Formula & System & Functional & Remark & Adsorption energy (negative if bound) [eV] \\
\hline
BCl3 adsorbed on α-cristobalite SiO2(101) with a mixed termination of 2.4 trimethylsiloxy and 2.4 OH nm⁻² & molecular adsorption, coverage 0.61 nm⁻² & rev-vdW-DF2//r2SCAN+rVV10 & not checked against measurements; distant slab atoms move, so it may depend on the cell's size; one of several forms of this termination; at best metastable, as a reacted form is lower in r2SCAN+rVV10 & -0.40 \\